Computed values

We ran PBEsol on r²SCAN geometries on K at an W site in a-W2C (averaged over sites) (remark: not checked against measurements; a learned potential made the glass; some hops differ from the host atom's; only 1 site gave a value; sites were chosen for an easy hop of the host's atom) and found that its solute–vacancy binding energy for an adjacent W vacancy (positive = attraction) is 1.01 eV.
When *CH3OH → *CH2OH + *H on Mo(321) predosed with iodine to 6.3 atoms nm⁻² (surface cell area 1.11 nm²) is calculated with optB88-vdW//rev-vdW-DF2 (remark: the same calculation in rev-vdW-DF2 missed its lab check on clean surfaces' barriers; the layer rearranges into a higher form than its reference, and a lower one may exist), the transition-state energy relative to the adsorbed reactant is 1.17 eV, the reverse Ea relative to isolated adsorbed products is 1.08 eV, the Ea,app (from the gas-phase reactant) is 0.40 eV and the transition-state energy relative to that on the clean surface, both referenced to the gas phase is 0.70 eV.
When an O atom (bonded to 3 Ga; 2.82 Å from the defect) at an O vacancy holding one H (charge -1; as H on metal; the missing O was bonded to 2 Ga and 1 Zn; nearest metals Ga at 1.6 Å, Zn at 1.8 Å, Ga at 3.1 Å, Zn at 3.4 Å and Ga at 3.5 Å) in amorphous Ga-Zn oxide (Ga:Zn = 2:1) is calculated with LAK on r²SCAN geometries (remark: such values missed their lab check; a learned potential made the glass; metals trap two of the electrons), the oxygen-17 quadrupolar coupling C_Q is 4.34 MHz.
We ran r²SCAN ΔSCF on HSE06 geometries on an O atom (bonded to 1 Si at 1.63 Å, 1 Zr at 2.15 Å and 1 Hf at 2.24 Å; 2.8 Å from the defect's centre; at the interface) at an O vacancy (charge -2; 0.4 Å into the orthorhombic Hf0.5Zr0.5O2 from the interface) in a stack of interface model of orthorhombic Hf0.5Zr0.5O2(100) on a-SiO2 (remark: atoms' shifts narrowly missed their lab check; one small model of the interface; the alloy is an ordered stand-in) and found that its ΔEB(O 1s) relative to the same atom in the defect-free system is -2.68 eV.
When a single C adatom on bare CoSi2(111), ending in a Si-Co-Si trilayer is calculated with r²SCAN+rVV10 (remark: this method missed its lab check on barriers), the ΔE_hop, easy direction is 0.632 eV.
When the F_O-Hf_Si complex in α-quartz SiO2 (#154) (charge 0, spin 1/2, about C1 symmetry, nucleus: Hf with 3 O at 1.91 to 1.92 Å and 1 F at 1.99 Å, part of the defect, 2.94 Å from the atom with the most spin) is calculated with r²SCAN on HSE06 geometries (remark: this charge is never the stable one; the isotropic part lacks core polarization), the Hf-177 isotropic HFCC is 157 MHz and the ¹⁷⁷Hf dipolar HFC A_dip (A∥ = A_iso + 2A_dip) is 16.7 MHz.
We ran r²SCAN on r²SCAN+rVV10 geometries on the adsorbed product of the step BCl3 → BCl2* + Cl* on Al2O3(0001) (α phase, clean surface) (surface coverage 0.73 nm⁻²) (remark: the product may have lower forms) and found that its adsorbate-induced VL shift vs. the surface before adsorption is 0.20 eV.
We ran r²SCAN ΔSCF on the H_i-H_i complex in cubic Sc2O3 (#206) (charge 0, atom: O with 4 Sc at 2.07 to 2.17 Å, 2.2 Å from the defect) (remark: such values missed their lab check) and found that its change in oxygen 1s binding energy from its perfect-crystal value is -0.10 eV, its initial-state term of ΔEB(O 1s) (defective minus perfect crystal) is -0.08 eV and its ΔEB(O 1s) due to final-state effects (vs. the pristine host) is -0.02 eV.
Experiment gives W (Im-3m) a mean surface energy of 2.9 J/m². We ran r²SCAN+rVV10 on rescaled PBEsol geometries on the (411) surface of W (Im-3m) (unreconstructed, vicinal to (211)) (remark: not checked against measurements) and found that its γ_surf is 4.42 J m⁻².
We ran HSE06 + one-dimensional multiphonon theory on Cl on As's site in zinc-blende GaAs (F-43m) (net spin 0 μB at charge +2 and 1 μB at charge +1) (remark: one charge is never the lowest (negative U); from an extrapolated curve; such values missed their lab check badly, and real capture can be far faster) and found that its hole capture cross-section σp at 300 K via direct multiphonon emission, defect charge q = +1 before capture is 1.4e-19 cm², its hole capture cross-section σp at 150 K via direct multiphonon emission, defect charge q = +1 before capture is 1.4e-22 cm², its hole capture cross-section σp at 450 K via direct multiphonon emission, defect charge q = +1 before capture is 2.5e-18 cm², its nonradiative hole capture coefficient at 300 K, direct multiphonon emission, for a centre initially in charge state +1 is 2.1e-12 cm³/s and its activation energy of the hole capture cross section near 300 K for charge state +1 is 0.21 eV.
We ran r²SCAN+rVV10 + transition-state theory with a kT/h prefactor on an N DB with three Ga back bonds near the Al2SiO5/(0001) GaN interface (1.1 Å into the GaN from interface 2, the N face, (000-1), of GaN against Al2SiO5, total charge 0, reaction: N-H + H′2 → N-H′ + HH′) (remark: one path at one site in one model; not checked against measurements) and found that its log10(kf/s⁻¹) with zero-point energy correction at 125 °C is -4.9, its log10(kf/s⁻¹) with zero-point energy correction at 400 °C is 2.6, its log10 of the backward rate constant in s⁻¹, including ZPE correction, at 125 °C is -4.9 and its log10 of the backward rate constant in s⁻¹, including ZPE correction, at 400 °C is 2.6.
We ran HSE06-D3(BJ)//r²SCAN+rVV10 on the reaction H2Se(g) → SeH* + H* (dissociative adsorption; SeH goes to the Ga atom and H to the P atom) at two bonded surface atoms (bare Ga and bare P) on clean GaP(110) (1.25 nm² cell) (remark: its k-points omit Γ, so the gap may be too wide) and found that its computed electronic gap of the thin slab model with its surface states prior to the reaction step is 2.34 eV, its vacuum-aligned highest occupied eigenvalue of the initial slab is -6.03 eV, its pre-reaction slab LUMO (vs. vacuum) is -3.69 eV, its computed band gap of the thin slab at the transition state (surface states included) is 2.40 eV and its computed thin-slab band gap including surface states with the products adsorbed is 2.26 eV.